Calculated properties

tetragonal Na₂Au (I4/mcm, No. 140), (100) facet, 7.4 Å thin film by PET-MAD-S 1.6 (machine-learned potential) → specific surface energy 0.42 J m⁻²
trigonal ordered InP₀.₅Sb₀.₅ (P3m1, No. 156), (11-20) facet, 8.7 Å thin film by PET-MAD-S 1.6 (machine-learned potential) → specific surface energy 0.40 J m⁻²
trigonal GaAlNAs (P3m1, No. 156), (11-20) facet, 3.6 Å thin film by PBEsol → specific surface energy 0.18 J m⁻²
tetragonal TaTiRu₂ (P4/mmm, No. 123), (110) facet, 8.7 Å thin film by PBEsol → specific surface energy 2.54 J m⁻²
tetragonal LaFeSi (P4/nmm, No. 129), (100) facet, 4.0 Å thin film by SevenNet-l3i5 (machine-learned potential) → specific surface energy 1.11 J m⁻²
CuPt-ordered GaP₀.₅As₀.₅ (R3m, No. 160), (11-20) facet, 3.9 Å thin film by PBE → specific surface energy 0.48 J m⁻²
tetragonal hafnium silicon selenide (P4/nmm, No. 129), (100) facet, 9.0 Å thin film by PET-OMat-S (machine-learned potential) → specific surface energy 1.59 J m⁻²
monoclinic ordered Ba₀.₅Sr₀.₅Rh₂Ge₂ (C2/m, No. 12), (010) facet, 8.4 Å thin film by MACE-MPA-0 (machine-learned potential) → specific surface energy 1.01 J m⁻²
ferroelectric orthorhombic hafnium(IV) oxide, (100) facet, 7.9 Å thin film by PET-MAD-S 1.6 (machine-learned potential) → specific surface energy 1.49 J m⁻²
cubic MgLiSn (F-43m, No. 216), (110) facet, 4.5 Å thin film by PBE (remark: doubtful: it includes the strain energy of another functional's geometry) → specific surface energy 0.48 J m⁻²
orthorhombic Zr₂Ti₂NbN₅ (Immm, No. 71), (010) facet, 4.4 Å thin film by PBEsol → specific surface energy 1.50 J m⁻²
Heusler Ru2TiSn (Fm-3m), (110) surface, 4.4 Å film by r2SCAN → specific surface energy 2.05 J m⁻²